Crystal	Case	Method	Remark	Result
Si segregated at the Σ9 (221)[11̄0] symmetric tilt grain boundary in fcc Ir	preferred interstitial site, areal solute density 1/0.89 nm⁻²	r2SCAN	this method missed its lab check	segregation energy from a substitutional site in bulk Ir (negative if bound) -0.71 eV
chlorine at the coincidence-lattice interface of iridium (111) with the aluminum-terminated (0001) face of α-phase Al₂O₃	most stable interstitial configuration, interfacial area of 0.77 nm² per solute, 3:1 surface-cell matching, rotated 30°, strains of -1.1% and -1.1% applied to Al₂O₃	r2SCAN	not checked against measurements; an idealized interface, with no sites tried inside the Al2O3; the cell's two interfaces act on each other across the thin layer	segregation energy from a substitutional site in bulk Ir (negative if bound) -0.46 eV
Th at the coincidence interface of Ir(111) with Ta-terminated WC-type TaN(0001)	one solute atom per 1.02 nm², matched at 16:13 surface cells, rotated by 13.9°, TaN strained by 2.7% and 2.7%	PBEsol	not checked against measurements; an idealized interface, with no sites tried inside the TaN	segregation energy from a substitutional site in bulk Ir (negative if bound) (most stable site) -0.68 eV
Cl segregated to the coincidence interface between Ir(111) and N-terminated wurtzite AlN(0001̄)	A = 0.77 nm² per solute, coincidence lattice of 4:3 surface meshes, azimuthal rotation 30°, AlN strained by 1% and 1%	PBEsol	not checked against measurements; an idealized interface, with no sites tried inside the AlN	segregation energy from a substitutional site in bulk Ir (negative if bound) (most stable site) -2.90 eV
Cl at the coincidence-site interface formed by joining Ir(111) to Ti(0001)	substituting on the most open Ir site, one solute atom per 1.02 nm², matched at 16:13 surface cells, rotated by 13.9°, Ti strained by 2.7% and 2.7%	r2SCAN	not checked against measurements; an idealized interface, with no sites tried inside the Ti; the interface's composition is only metastable; a lower structure may exist; a lower, rearranged form isn't counted	segregation energy from a substitutional site in bulk Ir (negative if bound) -1.84 eV
F at the coherent Ir(111)/Ru(0001) interface	most favorable interstitial site, one solute per 0.77 nm² of interface, 1:1 coincidence of surface cells, twist angle 0°, in-plane strains of 0.5% and 0.5% in Ru	r2SCAN	not checked against measurements; an idealized interface, with no sites tried inside the Ru	segregation energy from a substitutional site in bulk Ir (negative if bound) 1.49 eV
Al at the coincidence interface of Ir(111) with β-Si3N4(0001)	one solute atom per 1.60 nm², matched at 25:3 surface cells, rotated by 30°, Si3N4 strained by 3.2% and 3.2%	RPBE	not checked against measurements; an idealized interface, with no sites tried inside the Si3N4	segregation energy from a substitutional site in bulk Ir (negative if bound) (most stable site) -0.65 eV
titanium at the coincidence-site-lattice interface between iridium (111) and titanium-terminated TiN(111)	A = 1.02 nm² per solute, coincidence lattice of 16:13 surface meshes, azimuthal rotation 13.9°, TiN strained by 0.8% and 0.8%	r2SCAN	not checked against measurements; an idealized interface, with no sites tried inside the TiN	segregation energy from a substitutional site in bulk Ir (negative if bound) (most stable site) 0.18 eV
Cl at the Ir(111)/3C-SiC(111) coincidence interface with Si-terminated SiC	solute on the most compressed Ir site, one per 0.77 nm², 4:3 cell match, 30° rotation, SiC strain 1.9% and 1.9%	r2SCAN	not checked against measurements; an idealized interface, with no sites tried inside the SiC	segregation energy from a substitutional site in bulk Ir (negative if bound) -0.17 eV
Cl at the coincidence interface of Ir(111) with bcc Ta(110)	most favorable interstitial site, one solute per 0.77 nm² of interface, 6:5 coincidence of surface cells, twist angle 19.5°, in-plane strains of 0.8% and -1.3% in Ta	r2SCAN	not checked against measurements; an idealized interface, with no sites tried inside the Ta	segregation energy from a substitutional site in bulk Ir (negative if bound) -2.09 eV
Cl at the Ir(111)/bilayer graphene coincidence interface	most stable interstitial site, one solute atom per 0.83 nm², matched at 13:16 surface cells, rotated by 13.9°, graphene strained by -0.5% and -0.5%	r2SCAN+rVV10	not checked against measurements; an idealized interface, with no sites tried inside the graphene	segregation energy from a substitutional site in bulk Ir (negative if bound) -4.52 eV
W at the Ir(111)/α-quartz SiO₂(0001) coincidence interface with O-terminated SiO₂	A = 0.83 nm² per solute, coincidence lattice of 13:4 surface meshes, azimuthal rotation 13.9°, SiO₂ strained by -0.4% and -0.4%	r2SCAN	not checked against measurements; an idealized interface, with no sites tried inside the SiO2; the partner has distorted	segregation energy from a substitutional site in bulk Ir (negative if bound) (most stable site) -1.37 eV